At the DFT-LDA level, a 2D sheet of BN in P6̄m2 (thickness of 3 layers) shows an ionization potential of 6.04 eV.